{"compound": "SrBiGe(OH)Se3", "space_group": "C2/m", "method": "r2SCAN+rVV10", "ΔE_f [eV/atom]": -1.05}
{"compound": "PrTh5H3Se10", "space_group": "P21/m", "method": "r²SCAN", "ΔE_f [eV/atom]": -1.81}
{"compound": "Ag16Cd7PdGe8S32", "space_group": "P1", "method": "r2SCANh", "ΔE_f [eV/atom]": -0.45}
{"compound": "Mg3MoO4(SO4)2", "space_group": "I41/amd", "method": "r²SCAN", "ΔE_f [eV/atom]": -2.14}
{"compound": "CsBa2PCl2", "space_group": "P63/mmc", "method": "r2SCAN+rVV10", "ΔE_f [eV/atom]": -2.09}
{"compound": "SbO(AsO4)", "space_group": "P21/c", "method": "r2SCAN+rVV10", "ΔE_f [eV/atom]": -1.42}
{"compound": "Be2GeSiAs4", "space_group": "P2221", "method": "r2SCAN+rVV10", "ΔE_f [eV/atom]": -0.27}
{"compound": "CoTe3", "space_group": "P2/m", "method": "r2SCAN+rVV10", "ΔE_f [eV/atom]": -0.09}
{"compound": "AgAlO2", "space_group": "Pna21", "method": "HSE", "ΔE_f [eV/atom]": -1.98}
{"compound": "ScAlAs2", "space_group": "I-42d", "method": "HSE06+D3", "ΔE_f [eV/atom]": -0.70}
{"compound": "TiW2Cr2Co5Ge5", "space_group": "Imm2", "method": "r²SCAN", "ΔE_f [eV/atom]": -0.14}
{"compound": "CsNaLiCuTe2", "space_group": "P-4m2", "method": "HSE06+D3", "ΔE_f [eV/atom]": -0.93}